Within HSE06 + spin-orbit coupling, holes in InGaS3 (space group Cmc21) is found to have a Seebeck coefficient S at room temperature and doping concentration 1e+18 cm⁻³ of 641 uV/K, a Seebeck coefficient S at room temperature and doping concentration 1e+19 cm⁻³ of 443 uV/K, a Seebeck coefficient S at room temperature and doping concentration 1e+20 cm⁻³ of 250 uV/K and a Seebeck coefficient S at room temperature and doping concentration 1e+21 cm⁻³ of 87 uV/K.